First-principles data

When an In atom (bonded to 5 O; 3.36 Å from the defect) at interstitial H (charge -1; as H on metal; nearest metals In at 1.7 Å, In at 2.5 Å, In at 3.1 Å, In at 3.3 Å and In at 3.4 Å) in amorphous oxide of In and Zn in the atomic ratio 5:1 is calculated with HSE06 on r2SCAN geometries (remark: such values missed their lab check, which had only other elements; a learned potential made the glass; usually not the lowest form at this charge; includes a lasting rearrangement of the glass), the quadrupole coupling C_Q of ¹¹⁵In is -179 MHz.

We ran LAK on r2SCAN geometries on an In atom (bonded to 5 O and 1 H; to 5 O without the defect; 1.96 Å from the defect) at an O vacancy holding one H (charge +1; as H on metal; the missing O was bonded to 3 In and 1 Ga; nearest metals Ga at 2.0 Å, In at 2.1 Å, In at 2.2 Å, In at 2.4 Å and In at 3.6 Å) in amorphous oxide of In and Ga in the atomic ratio 3:1 (remark: such values missed their lab check, which had only other elements; a learned potential made the glass; the sign means little, as η is near 1) and found that its quadrupole coupling C_Q of ¹¹⁵In is 214 MHz.

When an In atom (bonded to 5 O; 2.69 Å from the defect) at an O vacancy (charge +2; the missing O was bonded to 4 In; nearest metals In at 2.3 Å, In at 2.4 Å, In at 2.6 Å, In at 2.7 Å and Ga at 3.3 Å) in non-crystalline In–Ga–Zn oxide with [In]:[Ga]:[Zn] = 3:2:1 is calculated with r2SCAN meta-GGA (remark: such values missed their lab check, which had only other elements; a learned potential made the glass; the structure isn't a minimum in HSE06; the sign means little, as η is near 1), the quadrupole coupling C_Q of ¹¹⁵In is -278 MHz and the field-gradient asymmetry η is 0.97.

We ran LAK on r2SCAN geometries on an In atom (bonded to 5 O; to 6 O without the defect; 3.16 Å from the defect) at interstitial H (charge -1; as a hydroxyl; nearest metals In at 2.6 Å, In at 2.7 Å, In at 2.7 Å, In at 2.8 Å and In at 2.9 Å) in non-crystalline In–Ga–Zn oxide with [In]:[Ga]:[Zn] = 2:3:1 (remark: such values missed their lab check, which had only other elements; a learned potential made the glass; it may ionize in a larger cell; metals trap two of the electrons, and in HSE06 such forms are almost never as stable as charge +1; includes a lasting rearrangement of the glass; the sign means little, as η is near 1) and found that its quadrupole coupling C_Q of ¹¹⁵In is 175 MHz.

When an In atom (bonded to 6 O at 2.14 to 2.37 Å) in amorphous oxide of In and Zn in the atomic ratio 1:1 (undefected host, quenched structure no. 6) is calculated with HSE06 on r2SCAN geometries (remark: such values missed their lab check, which had only other elements; a learned potential made the glass), the quadrupole coupling C_Q of ¹¹⁵In is -116 MHz.

When an In atom (bonded to 5 O; 3.14 Å from the defect) at interstitial H (charge -1; as a hydroxyl; nearest metals Zn at 2.4 Å, Zn at 2.5 Å, In at 2.9 Å, Zn at 3.0 Å and In at 3.1 Å) in amorphous oxide of In and Zn in the atomic ratio 1:2 is calculated with r2SCAN meta-GGA (remark: such values missed their lab check, which had only other elements; a learned potential made the glass; it may ionize in a larger cell; metals trap two of the electrons, and in HSE06 such forms are almost never as stable as charge +1; includes a lasting rearrangement of the glass), the quadrupole coupling C_Q of ¹¹⁵In is 244 MHz and the field-gradient asymmetry η is 0.52.

When an In atom (bonded to 6 O at 2.07 to 2.29 Å) in amorphous oxide of In and Zn in the atomic ratio 2:1 (undefected host, quenched structure no. 8) is calculated with r2SCAN meta-GGA (remark: such values missed their lab check, which had only other elements; a learned potential made the glass), the quadrupole coupling C_Q of ¹¹⁵In is 144 MHz and the field-gradient asymmetry η is 0.48.

When an In atom (bonded to 5 O; 3.84 Å from the defect) at interstitial H (charge +1; as a hydroxyl; nearest metals Zn at 2.4 Å, In at 2.5 Å, Zn at 2.5 Å, In at 2.6 Å and Zn at 3.0 Å) in amorphous oxide of In and Zn in the atomic ratio 1:3 is calculated with LAK on r2SCAN geometries (remark: such values missed their lab check, which had only other elements; a learned potential made the glass), the quadrupole coupling C_Q of ¹¹⁵In is -233 MHz.

When an In atom (bonded to 4 O; to 5 O without the defect; 3.81 Å from the defect) at interstitial H (charge +1; as a hydroxyl; nearest metals Zn at 2.5 Å, In at 2.7 Å, Zn at 3.0 Å, Zn at 3.1 Å and Ga at 3.4 Å) in amorphous InGaZnO$_4$ with a low mass density of 5.24 g cm⁻³ is calculated with LAK on r2SCAN geometries (remark: such values missed their lab check, which had only other elements; a learned potential made the glass; includes a lasting rearrangement of the glass), the quadrupole coupling C_Q of ¹¹⁵In is 320 MHz.

We ran HSE06 on r2SCAN geometries on an In atom (bonded to 6 O; 3.93 Å from the defect) (the higher in coupling of 2 such) at an O vacancy with one H 2.8 Å away (charge -1; as H on metal; the missing O was bonded to 2 In, 1 Ga and 1 Zn; the metals nearest to the vacant site are In at 1.5 Å, In at 2.1 Å, Zn at 2.2 Å, Ga at 2.2 Å and Ga at 3.4 Å) in non-crystalline In–Ga–Zn oxide with [In]:[Ga]:[Zn] = 3:1:2 (remark: such values missed their lab check, which had only other elements; a learned potential made the glass; metals trap two of the electrons, and in HSE06 such forms are almost never as stable as charge +1) and found that its quadrupole coupling C_Q of ¹¹⁵In is 411 MHz.

We ran r2SCAN meta-GGA on an In atom (bonded to 6 O; 3.49 Å from the defect) at an O vacancy holding two H (charge +2; as one H on metal and a hydroxyl; the missing O was bonded to 2 Ga and 1 Zn; nearest metals Ga at 1.8 Å, Zn at 1.9 Å, Ga at 2.8 Å, Ga at 3.2 Å and In at 3.5 Å) in non-crystalline In–Ga–Zn oxide with [In]:[Ga]:[Zn] = 10:1:1 (remark: such values missed their lab check, which had only other elements; a learned potential made the glass) and found that its quadrupole coupling C_Q of ¹¹⁵In is -256 MHz and its field-gradient asymmetry η is 0.68.

We ran HSE06 on r2SCAN geometries on an In atom (bonded to 4 O and 1 H; to 6 O without the defect; 2.01 Å from the defect) at an O vacancy with one H 4.4 Å away (charge +1; as H on metal; the missing O was bonded to 1 In and 2 Ga; the metals nearest to the vacant site are Ga at 2.1 Å, Ga at 2.5 Å, In at 2.7 Å, In at 3.1 Å and Ga at 3.2 Å) in amorphous In-Ga oxide (In:Ga = 2:1) (remark: such values missed their lab check, which had only other elements; a learned potential made the glass; the sign means little, as η is near 1) and found that its quadrupole coupling C_Q of ¹¹⁵In is 284 MHz.